We ran r2SCAN meta-GGA on In2GaAlSb3As (space group P1, no. 1) and found that its longest Al–X distance (X = first-shell neighbor) is 2.684 angstrom.